- NiTiTaO6 (P42nm): r2SCAN+U net moment 0.0 μB/atom
- MnMo3B4 (No. 25): DFT-r2SCAN net moment 0.3 μB/atom